DFT results

Formula, Space group, Case, Functional, Shear modulus [GPa], Young's modulus [GPa], experiment
Mg2TeSe, I-42d, -, r2SCAN+rVV10, 15, 41, -
K2RuTaO6, Cmmm, -, r2SCAN meta-GGA, 127, 314, -
Ca4MgPdSi2, I4/mcm, -, DFT (PBEsol), 31, 76, -
Nb2VS9, P21/m, -, r2SCAN+D4, 26, 64, -
Fe13Sn3, Pm-3m, -, r2SCAN meta-GGA, 46, 125, -
MgNi6Ga, P4/mmm, -, DFT (PBEsol), 81, 210, -
cubic BaOsO3, -, -, r2SCAN meta-GGA, 100, 256, -
B20 nickel monosilicide, P2_13, -, r2SCAN meta-GGA, 46, 128, NiSi (Pnma): Young's modulus = 132 GPa (average in polycrystalline thin film)
Rb2Sn2O3, R-3m, -, r2SCAN meta-GGA, 23, 54, -
MnCoB, Pnma, -, r2SCAN meta-GGA, 129, 319, -
NiAl2, P-62m, -, r2SCAN meta-GGA, 59, 155, -
TiRu2O6, P4_2/mnm, without spin polarization, r2SCAN+U, 96.1, 258, -